With revPBE, we obtain for cubic K4BrCl3 [Im-3m] (remark: doubtful: it includes the strain energy of another functional's geometry) an energy relative to the composition-weighted average of KCl and KBr in their Pm-3m forms of 5.411 meV per atom.
Calculations on K4Br3Cl [Im-3m] with revPBE (remark: doubtful: it includes the strain energy of another functional's geometry) yield an energy relative to the composition-weighted average of KCl and KBr in their Pm-3m forms of 4.536 meV per atom.